Simulation summary

the reaction cyclo[C(CHC)CHCHCHCH]* → CHCHCHC(CH)CHC* on Ru(0001) was studied in rev-vdW-DF2, where its C–C separation in the transition state of the bond undergoing scission equals 1.99 Å, its rigid-slab imaginary frequency at the first-order saddle point, given as a positive number equals 428 cm-1, its net charge on the adsorbate at the saddle point (Bader partitioning) equals -1.10 e and its zero-point energy correction to the forward activation energy equals -0.08 eV.
scission of surface-bound CHCHCHCHCHCH into surface-bound CHCHCHCH and C2H2 on Mo(110) was studied in rev-vdW-DF2, where its C–C separation in the transition state of the bond undergoing scission equals 1.87 Å, its rigid-slab imaginary frequency at the first-order saddle point, given as a positive number equals 347 cm-1, its net charge on the adsorbate at the saddle point (Bader partitioning) equals -2.29 e and its zero-point energy correction to the forward activation energy equals -0.04 eV.